First-principles data

We ran PW91 on CrZn₃As₂Cl₂ (space group Cmm2) (+4.5% shear strain between [010] and [001]) and found that its computed band gap E_g is 0.00 eV.
When NbPBr (space group P3m1) is calculated with DFT-r2SCAN, the computed band gap E_g is 0.00 eV.
We ran DFT-PBE on Hf3N2 (space group R3m) (+1.5% biaxial strain in the (0001) plane) and found that its computed band gap E_g is 0.00 eV.
We ran mBJ on GeSi₂N₄ (space group Cc) (+2% biaxial strain in the (001) plane, other dimensions held) and found that its computed band gap E_g is 3.85 eV.
We ran GW (G₀W₀@PBE) on W₂S₃Se (space group P3m1) (remark: doubtful) and found that its computed band gap E_g is 1.29 eV.
We ran HSE06@PBE on GaAlSb₂ (space group R3m) and found that its computed band gap E_g is 0.63 eV.
We ran HSE06@PBE on ZnPbO₂ (space group P4mm) (+0.8% uniaxial strain along [110]) and found that its computed band gap E_g is 2.87 eV.
When InGa2AlP4 (space group Amm2) (-1% biaxial strain in the (100) plane) is calculated with GW (G₀W₀@PBE), the computed band gap E_g is 1.94 eV.
In experiments on unstrained Pd2Si (P-62m), the band gap is 0 eV (a metal, no gap). We ran DFT-r2SCAN on palladium silicide (space group P6̄2m) (+1.2% uniaxial strain along [1-100]) and found that its computed band gap E_g is 0.00 eV.
Measurements on unstrained SiC (4H, P63mc) find a band gap of 3.26 eV (below 5 K). When 4H-SiC (space group P63mc) (+1.2% biaxial strain in the (0001) plane) is calculated with DFT-PBE, the computed band gap E_g is 2.22 eV.
As measured, unstrained ZrO2 (tetragonal, P42/nmc) has a band gap of 5.8 eV. We ran DFT-PBEsol on tetragonal zirconium oxide (+3% biaxial strain in the (001) plane) and found that its computed band gap E_g is 3.39 eV.
We ran HSEsol on Ga₃NAs₂ (space group I4̄m2) (on the lattice of Al3NAs2) and found that its computed band gap E_g is 0.42 eV.